First-principles data

Formula; Space group; Case; Method; Result
Ti2Zr2O; P4/mmm; -1.6% biaxial strain in the (110) plane; r²SCAN; volume 16.4 Å3/atom
SnTe2; P63mc; +1.5% uniaxial strain along [0001]; rev-vdW-DF2; "density of states within about 0.2 eV of the Fermi energy 0.587 states/eV per atom; energy difference ΔE with respect to the unstrained lattice 0.754 meV atom⁻¹; uniaxial stress (+ tensile, − compressive) 0.511 GPa"